* Ca₆HfO₈ (Fm-3m): HSE06 calculated E_g 5.85 eV
* Ca₆Se₅ (C2/m): LDA calculated E_g 0.22 eV
* Mg₂GeO₄ (P-3m1): HSE06 calculated E_g 5.43 eV; vs experimental value: Mg2GeO4 (spinel, Fd-3m): optical gap = 5.1 eV (film, spectroscopic ellipsometry)
* YZrN2 (P4/mmm): HSE06 calculated E_g 0.00 eV
* BaSrIn (F-43m): HSE06 calculated E_g 0.00 eV
* SrLa₂SnO₆ (R-3), -3% [11-20] uniaxial strain: DD-RSH-CAM calculated E_g 6.71 eV
* La₃BiAs₂ (Immm): HSE06 calculated E_g 0.00 eV
* Ni₂TaAl₃ (Cmmm), with the lattice vectors of Ti₂TaAl₃: LDA calculated E_g 0.00 eV